With LDA on r²SCAN+rVV10 geometries, we obtain for La_Hf–V_O pair at the 180° (100) DW in polar o-phase Hf0.5Zr0.5O2 (Pca2_1) (tetragonal distortion pattern reversed, polar layers aligned, cation layers alternating along c, charge state +1, defect pair at (0, 0, 0) and (0.25, -0.25, 0.25) in the nonpolar parent cell, 3-fold coordinated O site, wall area 51 Å² per pair) (remark: not checked against measurements; the defect changes its form as the wall passes; the defect's form is only metastable; uncorrected for its images' field, which can attract the wall) an abs(E_domain 1 − E_domain 2) of the defect of 0.009 eV.